Q: What does PBEsol on HSE06 geometries give for a Si interstitial (Si_i) in beta-Si3N4 (P63/m) (charge +1, spin 1/2, about S6 symmetry, nucleus: N with 3 Si at 1.73 to 1.74 Å, 3.25 Å from the atom with the most spin, mean of 6 alike)?
A: The ¹⁴N isotropic hyperfine coupling constant is 2.36 MHz, the axial part b of the ¹⁴N hyperfine interaction (A∥ = a_iso + 2b) is 0.74 MHz, the ¹⁴N quadrupole coupling constant e²qQ/h is -2.19 MHz and the ∫(ρ↑ − ρ↓) dV over the atom's Voronoi cell is 0.023 electrons.